DFT results

Crystal; System; Functional; Remark; C_Q(¹¹⁵In) [MHz]
melt-quenched amorphous InGaZnO4 (quench rate 3 K/ps); "In atom (bonded to 6 O; 3.88 Å from the defect) at an O vacancy (charge 0; the missing O was bonded to 2 In and 1 Ga; nearest metals Ga at 1.5 Å, In at 1.8 Å, In at 2.4 Å, Zn at 3.2 Å and Zn at 3.2 Å)"; HSE06 on r2SCAN geometries; "such values missed their lab check, which had only other elements; a learned potential made the glass"; -223